{"formula": "the reaction RuO(dmbd)* → Ru(dmbd)* + O* on Ru(10-11)", "case": "dmbd: 2,3-dimethylbutadiene", "xc": "harmonic transition-state theory on rev-vdW-DF2", "remark": "this method missed its lab check on barriers", "log10 of the rate constant of the forward reaction in s⁻¹ at 200 °C": 12.4, "log10 of the rate constant of the forward reaction in s⁻¹ at 300 °C": 12.5, "log10 of the rate constant of the forward reaction in s⁻¹ at 400 °C": 12.5, "log10 of the backward rate constant in site⁻¹ s⁻¹ at 300 °C and unit coverages": 10.5}
{"formula": "reaction NbH3Cp2* → NbH2Cp2* + H* on Si-terminated NbSi2(10-12) precovered with 4.9 I per nm²", "case": "supercell area of 2.05 nm²", "xc": "harmonic transition-state theory on RPBE//rev-vdW-DF2", "remark": "the surface itself rearranges; any barrier to entering the layer is left out; may be too fast, as any rise to the separated fragments isn't counted", "log10(s_r) at 300 °C, with s_r the reactive sticking coefficient without blocking by the layer": -17.0}